PBEsol+D3 run on Ba2SrBr6 (space group P-62m) finished: hole mass (harmonic mean over directions) = 1.027 m_e
PET-OMat-S (machine-learned potential) run on NiSiP2 (space group P-4m2) finished: shear modulus (Hill average) = 30.38 GPa, Young's modulus (Hill average) = 83.15 GPa, elastic constant C11 = 147.8 GPa, elastic constant C12 = 57.60 GPa, elastic constant C13 = 99.20 GPa, elastic constant C33 = 168.7 GPa